{"formula": "m-HfO2", "case": "Al–Al complex (Al_Hf–Al_Hf)", "xc": "DFT (r2SCAN)", "metastable trap level Et − Ev (0/1-) [eV]": 1.33, "metastable trap level Et − Ev (1-/2-) [eV]": 0.55}
{"formula": "α-Al2O3", "case": "Cu–Ga complex (Cu_i–Ga_Al)", "xc": "hybrid DFT (HSE06)", "remark": "the host may rearrange around Ga_Al–Cu_i(-1)", "metastable trap level Et − Ev (0/1-) [eV]": 6.30, "metastable trap depth Ec − Et (0/1-) [eV]": 1.80}
{"formula": "α-quartz O2Si", "sg": "P3_221, No. 154", "case": "F–C complex (F_O–C_O)", "xc": "hybrid DFT (HSE06)", "remark": "C_O–F_O(+1) has rearranged away from the named sites", "metastable trap level Et − Ev (2+/1+) [eV]": 0.91, "metastable trap depth Ec − Et (2+/1+) [eV]": 6.87}
{"formula": "c-In2O3", "case": "vacancy–F complex (V_In–F_O)", "xc": "hybrid DFT (HSE06)", "metastable trap level Et − Ev (0/1-) [eV]": 1.91, "metastable trap depth Ec − Et (0/1-) [eV]": 0.69, "metastable trap level Et − Ev (1-/2-) [eV]": 1.63, "metastable trap depth Ec − Et (1-/2-) [eV]": 0.97}